| formula | space group | system | theory | remark | result |
|---|---|---|---|---|---|
| ScZr2N3 | - | (10-10) film, about 11 Å thick ({211} on the underlying cubic axes) | DFT (r2SCAN) | - | theoretical band gap Eg 0.00 eV |
| Ti₆CuTe₂ (titanium copper telluride) | P6̄2m | (101̄0) slab, thickness t = 6.1 Å | hybrid DFT (HSE06) | - | theoretical band gap Eg 0.00 eV |
| HfN (hafnium nitride) | P6₃/mmc | (101̄0) slab, thickness t = 13.5 Å | DFT (PBEsol) | - | mean density of states in a window of roughly ±0.2 eV centred on EF 0.339 states/eV per atom |
| Co6Pd3PtNi6 | Fmm2 | - | DFT (r2SCAN) | - | average volume per atom 11.9 Å³/atom |
| Ca-Hf-Ir compound CaHf₂Ir₂ | I4/mmm | - | DFT (r2SCAN) | - | average volume per atom 21.9 Å³/atom |
| Rh5Zn4Si | P4/mmm | (110) surface, 6.2 Å film | rev-vdW-DF2 | - | mean density of states in a window of roughly ±0.2 eV centred on EF 0.828 states/eV per atom |
| Zr3SeTe5 | P3m1 | neutral H interstitial, 36-atom cell, from the pure elements | rVV10 | - | E_form 0.72 eV |
| In3BAs2Sb2 | P1 | Fe substituting for In (site 1 of 3), 1 in 12 | r2SCAN+rVV10 | doubtful: it includes the strain energy of another functional's geometry | substitutional energy 1.24 eV |
| BeCu₂I₄ (beryllium copper iodide) | I4̄2m | - | DD-r2SCANH | - | theoretical max. energy gap near EF 4.417 eV; theoretical E_gap (HOMO-LUMO) 4.417 eV |
| Ga-Bi compound Ga₃Bi | P6₃/mmc | - | r2SCAN-L | doubtful: it includes the strain energy of another functional's geometry | E_form 0.19 eV atom⁻¹ |
| HgZn₂MgSTe₃ | Pm | - | hybrid DFT (HSE06) | - | average volume per atom 29.1 Å³/atom |
| Zr-Ni-In-Ga compound Zr₂Ni₄InGa | P3̄m1 | (101̄0) slab, thickness t = 3.6 Å | vdW-DF2 | - | electron work function 4.12 eV |
| Cs₂TlCl₅ (cesium thallium chloride) | I4mm | - | DFT (PBEsol) | - | θD from elastic constants 83.99 K |
| BaMg2InGa | I4mm | neutral Mg vacancy, 25-atom cell, from the pure elements | MS-PBEl | doubtful: it includes the strain energy of another functional's geometry | E_form 1.51 eV |
| Al₃In₂P₄Sb | Cm | - | DFT (PBEsol) | - | average volume per atom 23.8 Å³/atom |
| Ti-Ta-W compound TiTaW | P3m1 | - | SevenNet-0 (machine-learned potential) | - | Voigt–Reuss–Hill shear modulus 28.12 GPa; VRH Young's modulus 80.57 GPa; C11 231.4 GPa; C12 184.5 GPa; C13 172.2 GPa; C33 279.5 GPa |